Calculated properties

Calculations on Ba4Bi5As2 (space group P2/m) with r²SCAN+rVV10 yield a bare plasma frequency ω_pl of 3.69 eV, a Fermi-surface rms average of v_F of 6.93 ×10⁵ m/s, a ρ_0 × λ of 27.8 ×10⁻¹⁶ Ω m², a smallest principal plasma frequency of 2.58 eV, a maximum Drude plasma frequency of 5.01 eV and a ρλ product along the best axis of 17.9 ×10⁻¹⁶ Ω m².
With DFT (r2SCAN), we obtain for La3NiIn (space group C2/m) a bare plasma frequency ω_pl of 2.22 eV, a Fermi-surface rms average of v_F of 2.80 ×10⁵ m/s, a ρ_0 × λ of 29.4 ×10⁻¹⁶ Ω m², a smallest principal plasma frequency of 2.06 eV, a maximum Drude plasma frequency of 2.41 eV and a ρλ product along the best axis of 24.9 ×10⁻¹⁶ Ω m².
With DFT (r2SCAN), we obtain for CuMnSeS (space group R3m) a bare plasma frequency ω_pl of 2.73 eV, a Fermi-surface rms average of v_F of 3.51 ×10⁵ m/s, a ρ_0 × λ of 24.8 ×10⁻¹⁶ Ω m², a smallest principal plasma frequency of 2.25 eV, a maximum Drude plasma frequency of 2.94 eV and a ρλ product along the best axis of 21.6 ×10⁻¹⁶ Ω m².
With DFT (r2SCAN), we obtain for Y4W2Zn3C3 (space group C2/c) a bare plasma frequency ω_pl of 1.68 eV, a Fermi-surface rms average of v_F of 2.04 ×10⁵ m/s, a ρ_0 × λ of 38.5 ×10⁻¹⁶ Ω m², a smallest principal plasma frequency of 1.41 eV, a maximum Drude plasma frequency of 1.99 eV and a ρλ product along the best axis of 28.1 ×10⁻¹⁶ Ω m².
Calculations on BaCo2Al5 (space group Immm) with DFT (r2SCAN) yield a bare plasma frequency ω_pl of 3.42 eV, a Fermi-surface rms average of v_F of 4.20 ×10⁵ m/s, a ρ_0 × λ of 18.9 ×10⁻¹⁶ Ω m², a smallest principal plasma frequency of 1.95 eV, a maximum Drude plasma frequency of 4.63 eV and a ρλ product along the best axis of 10.7 ×10⁻¹⁶ Ω m².
Calculations on Mg4Ir2In5 (space group P2/m) with DFT (r2SCAN) yield a bare plasma frequency ω_pl of 4.85 eV, a Fermi-surface rms average of v_F of 7.08 ×10⁵ m/s, a ρ_0 × λ of 15.8 ×10⁻¹⁶ Ω m², a smallest principal plasma frequency of 4.36 eV, a maximum Drude plasma frequency of 5.19 eV and a ρλ product along the best axis of 14.6 ×10⁻¹⁶ Ω m².
Calculations on Mg3IrPd2Sn3 (space group P-62m) with DFT (r2SCAN) yield a bare plasma frequency ω_pl of 4.26 eV, a Fermi-surface rms average of v_F of 6.57 ×10⁵ m/s, a ρ_0 × λ of 19.7 ×10⁻¹⁶ Ω m², a smallest principal plasma frequency of 4.09 eV, a maximum Drude plasma frequency of 4.58 eV and a ρλ product along the best axis of 14.7 ×10⁻¹⁶ Ω m².
Calculations on MgAu2Zn (space group Fm-3m) with DFT (r2SCAN) yield a bare plasma frequency ω_pl of 8.84 eV, a Fermi-surface rms average of v_F of 14.4 ×10⁵ m/s and a ρ_0 × λ of 9.14 ×10⁻¹⁶ Ω m².